Q: What does r2SCAN meta-GGA give for C2Sc3 (space group P-3m1)?
A: The density of states within about 0.2 eV of the Fermi level is 0.329 states/eV per atom.